## noncrystalline SiO₂ with a mixed termination of Me3SiO (2.1 per nm²) and OH (2.1 per nm²), etch step (*O)3Si(OSi(CH3)3) + HCl(g) → (*O)2SiCl(OSi(CH3)3) + *OH (HCl breaking the Si-O back bond), at the Si that starts bonded to O at 1.59, O at 1.61, O at 1.65 and O at 1.65 Å, whose 1.65 Å bond breaks, 1.45 nm² cell
RPBE//r²SCAN+rVV10 results
remark: not checked against measurements; one patch of a glass that a learned potential made; one site of one small amorphous model
adsorption energy ΔE_ads of the unreacted species (more negative = more strongly bound): -0.01 eV
E_rxn (product minus isolated reactants): -0.99 eV

## isolated neutral B–Xe atom pair, lowest electronic state found, classical scattering by the repulsive part of the potential, B striking Xe at rest, by laboratory energy
scalar-relativistic r²SCAN results
remark: not checked against measurements
nuclear stopping cross section at 108 eV: 47.1 eV Å²
nuclear stopping cross section at 325 eV: 74.8 eV Å²
nuclear stopping cross section at 1082 eV: 112 eV Å²
nuclear stopping cross section at 3247 eV: 140 eV Å²